Crystal & Case & Method & Remark & Result \\
\hline
O-doped AlSb (F-43m, 5.4×10²⁰ cm⁻³, 3.12% of Sb sites substituted) & periodic array of neutral dopants, at the undoped r2SCAN+rVV10 lattice, a competing form, site symmetry -43m & r²SCAN & not checked against measurements & total-energy difference from the preferred dopant configuration with site point group 3m 0.65 eV; mean nearest-neighbour distance of oxygen 2.129 Å; off-centre displacement of oxygen 0.00 Å \\
Ca-doped GaSb (F-43m, 5.5×10²⁰ cm⁻³, 3.12% of Ga sites substituted) & periodic array of neutral dopants, at the undoped r2SCAN+rVV10 lattice, lowest competing form, site symmetry -43m & r²SCAN & not checked against measurements & total-energy difference from the preferred dopant configuration with site point group 3m 0.24 eV; mean nearest-neighbour distance of calcium 2.922 Å; off-centre displacement of calcium 0.00 Å \\
4H-SiC (P63mc) with Cd on 2.78% of the Si sites (1.3×10²¹ cm⁻³) & periodic array of neutral dopants, site beside 4 C (hexagonal), at the undoped r2SCAN lattice, a competing form, moved to the site beside 4 C (quasi-cubic), site symmetry 3m & r²SCAN & not checked against measurements & total-energy difference from the preferred dopant configuration with site point group 3m 0.02 eV; mean nearest-neighbour distance of cadmium 2.157 Å; minimum nearest-neighbor bond length d$_{min}$ of Cd 2.153 Å; maximum Cd–ligand bond length 2.158 Å; off-centre displacement of cadmium 0.02 Å; magnetic moment per impurity atom 1.99 μB \\
diamond (Fd-3m) with Te_C defects at a concentration of 2.8×10²¹ cm⁻³ (site fraction 1.56%) & periodic array of neutral dopants, at the undoped r2SCAN lattice, lowest competing form, site symmetry 3m & r²SCAN & not checked against measurements & total-energy difference from the preferred dopant configuration with site point group 3m 0.19 eV; mean nearest-neighbour distance of tellurium 1.931 Å; minimum nearest-neighbor bond length d$_{min}$ of Te 1.902 Å; maximum Te–ligand bond length 2.020 Å; off-centre displacement of tellurium 0.13 Å \\